Calculated properties

When a N dopant on an O site (site 3 of 3) in copper(II) titanate (P-1) (1/18 substitution) is calculated with LDA (remark: doubtful), the net spin moment of the cell is 0.000 μB and the largest spin moment on one atom is 0.000 μB.
When a neutral Cd vacancy in CdMnBr4 (R-3m) (24-atom cell) is calculated with LDA (remark: doubtful: the moment doesn't fit the electron count, so bands are partly filled on this k-mesh), the net spin moment of the cell is 19.44 μB and the largest spin moment on one atom is 4.271 μB.